DFT results

Task: estimate the r²SCAN+rVV10 result for CoCp2 adsorbed on hydroxylated β-Ga2O3(010), with 5.8 terminal OH and 5.8 bridging OH per nm² (coverage 0.73 per nm², intact).
Answer: shortest bond length between an C atom of the adsorbate and an Ga atom of the surface 2.65 Å, largest Co-C bond length change, adsorbed minus free molecule 0.053 Å and largest Δr(C–C) upon adsorption 0.027 Å

Task: estimate the r²SCAN+rVV10 result for CF<sub>2</sub> on GaAs(100)(2×2) terminated by As dimers carrying one H per dimer (associative (non-dissociative) adsorption at 0.78 nm⁻²) (remark: at best metastable, as a reacted form is lower in r2SCAN+rVV10; a bond of the surface opens).
Answer: shortest bond length between an C atom of the adsorbate and an Ga atom of the surface 2.03 Å, shortest bond length between an C atom of the adsorbate and an As atom of the surface 2.01 Å and largest C-F bond length change, adsorbed minus free molecule 0.096 Å